DFT results

At the r2SCAN level, cubic BaSrNb2O6 (barium strontium niobium oxide) (Fm-3m, #225) (at 10 GPa) shows an electronic density of states near the Fermi level (within about 0.2 eV) of 0.228 states/eV per atom.